crystal & system & functional & Bader charge of As (ground state) [e] \\
\hline
cubic GaAs & (Vac(Ga)–Mg(Ga)) defect complex, charge -2, atom: As with 2 Ga at 2.47 Å, 1 Mg at 2.73 Å and 1 As at 2.82 Å, 1.9 Å from the defect & r²SCAN & -0.62 \\
rutile GeO2 & (As(Ge)–As(Ge)) defect complex, charge 0, atom: As with 6 O at 1.94 to 2.14 Å, part of the defect & r²SCAN & 1.94 \\